Computed values

formula	symmetry	case	functional	remark	result
WMoSe2Te2	P3m1	neutral W-on-Te antisite (next to 3 Mo), 24-atom cell, from the pure elements	rev-vdW-DF2	-	formation energy 4.8 eV
HfSi$_{2}$Ti	-	film with its surfaces parallel to the (100) planes, film thickness ~7 Å, plane indexed on the ordered lattice, Nb replacing the outermost Ti atoms	GGA-PBEsol	-	density of states within about 0.2 eV of the Fermi level 0.670 states/eV per atom
CuP$_{2}$Sc	No. 129	-	GGA-PBE	-	volume 15 Å³/atom
C$_{2}$GaTa(11-20) surface	No. 160	5.2 Å slab	PET-MAD-S 1.6 (machine-learned potential)	-	surface energy 2.1 J/m2
InGa3P4	Cm	(010) surface, 3.9 Å film	GGA-PBEsol	-	surface energy 0.6 J/m2
AlAsInSb(11-20) surface	No. 160	6.5 Å slab	SevenNet-0 (machine-learned potential)	-	surface energy 0.3 J/m2
Al$_{2}$Ga$_{3}$P$_{5}$(11-20) surface	No. 160	5.8 Å slab	GGA-PBE	-	ionization energy 5.6 eV
Sn2Ge2SeS7	-	sheet	HSE03	doubtful: it includes the strain energy of another functional's geometry	energy of mixing from SnGeSe4 and SnGeS4 as such sheets 1.022 meV/atom
Mg$_{5}$O$_{6}$Zn	No. 38	$\mathrm{Li_{Mg}}$ defect (site 4 of 5), 5% Li doping	r²SCAN	-	lattice constant a 4.188 Å; lattice constant b 3.484 Å; lattice constant c 18.07 Å; mean distance from the doped site to its 5 nearest neighbours 2.095 Å; change in volume per atom -0.589 %
zinc-blende ZnS	F-43m	(110) surface, 11.4 Å film	GGA-PBE	doubtful: it includes the strain energy of another functional's geometry	surface energy 0.4 J/m2
Ba2SrZr3O9	P-3m1	-	AM05	doubtful: it includes the strain energy of another functional's geometry	formation energy -3.2 eV/atom
Al$_{3}$CoNi$_{2}$(10-10) surface	No. 164	14.0 Å slab	r²SCAN	-	calculated band gap 0.0 eV